Calculated properties

1. W2Se3Te (#156), +1% equibiaxial strain in (0001): GW (G₀W₀@PBE) calculated bandgap energy 1.1 eV